DFT (PBE) predicts that skutterudite-type NiSb3 has a density ρ of 7.104 g/cm3, an average distance from each atom to its closest neighbor of 2.590 Å, a lattice parameter a of 9.255 Å and an average Ni-site bond length (6 nearest neighbors) of 2.590 Å.